## thermal ALD of NiSi on Ni/Si-terminated NiSi(111) from Ni(dmap)2, then SiH4, then H2, doses: 10 Pa for 2 s then 100 Pa for 10 s then 100 Pa for 10 s, with 5 s purges, dmap: 1-dimethylamino-2-propoxide
a mean-field microkinetic model on RPBE//rev-vdW-DF2 (worse than guessing on published processes) results
remark: this model missed its lab check; the precursor already loosens a ligand as it lands; the model has no sink for the precursor's carbon, so any that stays limits growth; saturation is unsure, as dense layers rebuild the surface; no growth of NiSi, with solid SiO2 favoured; that may be false, as this functional puts deposition too far uphill
net Ni growth per cycle (200 °C): 0.012 atoms/nm²
net Si growth per cycle (200 °C): 0.013 atoms/nm²

## thermal ALD of Ni on an Ni(111) substrate with sequential NiCp(NO), O2 and CH3OH exposures in that order, doses: 10 Pa for 2 s then 100 Pa for 10 s then 100 Pa for 10 s, with 5 s purges
a mean-field microkinetic model on optB88-vdW//rev-vdW-DF2 (worse than guessing on published processes) results
remark: this model missed its lab check; the model has no sink for the precursor's carbon, so any that stays limits growth; saturation is unsure, as dense layers rebuild the surface; no growth of Ni, with solid C favoured; that may be false, as this functional puts deposition too far uphill
net Ni growth per cycle (200 °C): 0.017 atoms/nm²